First-principles data

PBE0-D3(BJ)//ωB97X-D3(BJ) run on gas-phase dissociative electron attachment e⁻ + Mo(NtBu)(OH) → Mo(OH) + NtBu⁻ (remark: not checked against measurements) finished: thermodynamic energy threshold E_thr at 0 K = 4.50 eV
r2SCAN-D4//ωB97X-D3(BJ) run on gas-phase dissociative ionization e⁻ + TiCl(OEt) → Ti(OEt)⁺ + Cl + 2 e⁻ (remark: not checked against measurements) finished: thermodynamic energy threshold E_thr at 0 K = 11.26 eV
CCSD(T)//ωB97X-D3(BJ) run on gas-phase DEA channel Zr(OH)2 + e⁻ → Zr(OH) + OH⁻ (remark: not checked against measurements; a ground state's spin is unsure) finished: thermodynamic energy threshold E_thr at 0 K = 3.54 eV
B2GP-PLYP-D3(BJ)//ωB97X-D3(BJ) run on gas-phase dissociative ionization e⁻ + GaCl2(NMe3) → GaCl2 + NMe3⁺ + 2 e⁻ (remark: not checked against measurements) finished: thermodynamic energy threshold E_thr at 0 K = 9.00 eV